[LAK on r2SCAN geometries] amorphous InGaZnO4 of low density (4.75 g/cm³), In atom (bonded to 5 O at 2.04 to 2.23 Å) (the higher in coupling of 2 such), defect-free, quenched sample 8 (remark: such values missed their lab check, which had only other elements; a learned potential made the glass): quadrupole coupling constant C_Q of ¹¹⁵In = 188 MHz
[HSE06 on r2SCAN geometries] amorphous In-Ga-Zn oxide (In:Ga:Zn = 4:1:1), In atom (neighbours O at 2.13, 2.22, 2.25, 2.27 and 2.36 Å; H at 1.91 Å; nearest metal Ga at 3.17 Å; 1.91 Å from the defect) at an O vacancy holding one H (charge +1; as H on metal; the missing O was bonded to 3 In and 1 Ga; nearest metals In at 2.1 Å, Ga at 2.2 Å, In at 2.3 Å, In at 2.7 Å and Zn at 3.0 Å) (remark: such values missed their lab check, which had only other elements; a learned potential made the glass): quadrupole coupling constant C_Q of ¹¹⁵In = -198 MHz, quadrupolar asymmetry parameter η_Q = 0.52
[LAK on r2SCAN geometries] a-In2O3, In atom (neighbours O at 2.04, 2.08, 2.19, 2.19 and 2.33 Å; nearest metal In at 3.17 Å; 2.91 Å from the defect) at interstitial H (charge +1; as a hydroxyl; nearest metals In at 2.6 Å, In at 2.8 Å, In at 2.9 Å, In at 3.2 Å and In at 3.3 Å) (remark: such values missed their lab check, which had only other elements; a learned potential made the glass; the sign means little, as η is near 1): quadrupole coupling constant C_Q of ¹¹⁵In = -231 MHz, quadrupolar asymmetry parameter η_Q = 0.97
[r2SCAN with semicore states] a-InGaO (In:Ga = 1:1), In atom (bonded to 6 O at 2.06 to 2.40 Å), defect-free, quenched sample 2 (remark: such values missed their lab check, which had only other elements; a learned potential made the glass): quadrupole coupling constant C_Q of ¹¹⁵In = 257 MHz
[LAK on r2SCAN geometries] amorphous InGaZnO_x (In/Ga/Zn molar ratio 2/2/1), In atom (bonded to 5 O; 3.07 Å from the defect) at interstitial H (charge +1; as a hydroxyl; nearest metals In at 2.4 Å, In at 2.6 Å, Ga at 2.7 Å, In at 3.1 Å and In at 3.3 Å) (remark: such values missed their lab check, which had only other elements; a learned potential made the glass; includes a lasting rearrangement of the glass): quadrupole coupling constant C_Q of ¹¹⁵In = -183 MHz
[LAK on r2SCAN geometries] amorphous InGaZnO_x (In/Ga/Zn molar ratio 4/2/3), In atom (bonded to 6 O; 2.78 Å from the defect) at interstitial H (charge +1; as a hydroxyl; nearest metals Zn at 2.3 Å, Zn at 2.6 Å, Zn at 2.7 Å, In at 2.8 Å and In at 2.8 Å) (remark: such values missed their lab check, which had only other elements; a learned potential made the glass): quadrupole coupling constant C_Q of ¹¹⁵In = 157 MHz
[LAK on r2SCAN geometries] amorphous InGaZnO_x (In/Ga/Zn molar ratio 3/1/1), In atom (bonded to 5 O; 3.61 Å from the defect) at an O vacancy holding one H (charge +1; as H on metal; the missing O was bonded to 1 In and 3 Zn; nearest metals Zn at 2.0 Å, Zn at 2.1 Å, Zn at 2.4 Å, In at 2.5 Å and In at 3.0 Å) (remark: such values missed their lab check, which had only other elements; a learned potential made the glass): quadrupole coupling constant C_Q of ¹¹⁵In = 233 MHz